LDA run on a bilayer of α-In2Se3 (fourfold side down) on α-In2Se3 (fourfold side up) sliding from AcBbA BaAcB to AcBbA CbBaC stacking, sites lettered from the bottom, anions in capitals (remark: not checked against measurements; a change to the β form may be easier than sliding) finished: sliding barrier (out of AcBbA CbBaC stacking) = 27.15 meV per unit cell, sliding barrier per area (out of AcBbA CbBaC stacking) = 1.978 meV/Å², sliding barrier (out of AcBbA BaAcB stacking) = 17.20 meV per unit cell